Calculated properties

formula, symmetry, case, method, remark, result
Zn₅Pd₄Zr, P4/mmm, "neutral palladium-site vacancy (V(Pd)) (next to 5 Pd, 8 Zn and 1 Zr), supercell of 40 atoms", r2SCAN, -, density of states within about 0.4 eV of the Fermi energy 0.424 states/eV per atom
Ag₃Pt, -, "(112̄0)-oriented film, film thickness ~8 Å, {110}-oriented with respect to the parent cubic axes, Cu in place of the outermost Ag", HSE06, -, theoretical bandgap 0.0 eV
Mo₂KO₂Cl₇, C2/c, "sulfur dopant on a chlorine site (S(Cl)) (site 4 of 4), 1/14 substitution", PBEsol, doubtful, theoretical largest gap near EF 1.049 eV
Cu₃BeS₄, P4̄3m, -, MACE-MPA-0 (machine-learned potential), -, E_form -0.4 eV/atom
V₄NbZr, F4̄3m, "tantalum dopant on a vanadium site (Ta(V)), 1/16 substitution", PET-OMat-S (machine-learned potential), -, substitution energy 0.2 eV
Pb₇Se₆Te, R3̄m, "neutral lead-site vacancy (V(Pb)) (site 3 of 4), 42-atom supercell, elemental reference states", PBEsol, -, formation energy E_f 2.1 eV
MnMg₂Cl₆, C2/m, -, vdW-DF-C09, doubtful: it includes the strain energy of another functional's geometry, E_form -1.9 eV/atom
BaCo2Ga5, Immm, -, r2SCAN+rVV10, -, average volume per atom 18 Å³ per atom
Al₄Ga₂N₃As₃, P3m1, "silicon dopant on an aluminum site (Si(Al)) (next to 4 As), 1/12 substitution", PET-MAD-S 1.6 (machine-learned potential), -, substitution energy 0.7 eV
CdZnAg₄Cu₆, Amm2, -, PBEsol, -, density of states within about 0.4 eV of the Fermi energy 0.286 states/eV per atom
V₂W₂S₇Se, P1, "tantalum dopant on a vanadium site (Ta(V)) (site 1 of 2), 1/4 substitution", HSE06+D3(BJ), -, density of states within about 0.4 eV of the Fermi energy 0.086 states/eV per atom; spin polarization near the Fermi level -60.66 %; net magnetic moment of the simulation cell (spin only) 3.94 Bohr magnetons; maximum local spin moment 1.182 Bohr magnetons
CuTiSb(001), I4/mmm, 13.4 Å thick, PBEsol+DMFT, -, maximum dynamically screened moment of a d shell in the paramagnetic state 0.429 Bohr magnetons; maximum short-time (τ = 0) d-shell moment 1.709 Bohr magnetons; quasiparticle mass enhancement 1.329
CuRh₄Hf₅, P4/mmm, "neutral copper-site vacancy (V(Cu)), 40-atom supercell, elemental reference states", r2SCAN, -, formation energy E_f 1.4 eV
CuPt₆Co₅(010), Cmmm, 17.1 Å thick, r2SCAN, -, work function 5.1 eV
hexagonal cadmium(II) telluride, -, "germanium dopant on a tellurium site (Ge(Te)), x_Ge = 25%", r2SCAN, "doubtful: the k-mesh, or the interpolation on it, may be too coarse", mean dopant–neighbour distance over the 4 closest atoms 2.753 Å
HfTaSi, -, "(100) film, about 11 Å thick (on the ordered crystal's own axes)", PBEsol, -, work function 4.2 eV
FeNaO₆I(112̄0), P312, 7.5 Å thick, HISS, -, magnetic moment per atom 0.4 Bohr magnetons per atom
Ti3InN2, P63/mmc, "neutral Ti vacancy (3-fold site), 48-atom cell", r2SCAN, -, mean outward NN displacement Δr around the defect 0.059 Å; max. displacement of host atoms 0.095 Å
Ga₅Co₂La(010), Immm, 6.8 Å thick, HSE03, -, work function 4.0 eV
Na2MnSiO4, Pc, "Sr substituting for Na (site 1 of 2), 1 in 8", r2SCAN+rVV10, "doubtful: the moment doesn't fit the electron count, so bands are partly filled on this k-mesh", net magnetic moment of the simulation cell (spin only) 20.11 Bohr magnetons; maximum local spin moment 4.191 Bohr magnetons
In₃AuCa₃Ge₂, P6̄2m, -, r2SCAN, -, average volume per atom 24 Å³ per atom
tungstia, P4̄2₁m, "iron dopant on a tungsten site (Fe(W)), 1/8 substitution", r2SCAN+rVV10, doubtful: the cell isn't fully relaxed, net magnetic moment of the simulation cell (spin only) 4 Bohr magnetons; maximum local spin moment 1.857 Bohr magnetons
Cu₃Ni₂Mg, R3̄m, -, MACE-MPA-0 (machine-learned potential), -, elastic stiffness c44 39.85 GPa; Hill-averaged Poisson ratio 0.322; longitudinal sound speed in the polycrystalline material 5.005 km s⁻¹; transverse elastic wave velocity in the polycrystal 2.566 km s⁻¹; Debye temperature from elastic wave velocities 370.4 K
Nb₂Te₃(010), P2₁/m, 5.4 Å thick, HSE06, -, theoretical bandgap 0.7 eV